Computed values

CH3C(C)C(C)CH3_ads on ruthenium (10-11) | rev-vdW-DF2 | closest C(ads)–Ru(surf) contact 2.08 angstrom | longest C-C bond length in the adsorbate 1.50 angstrom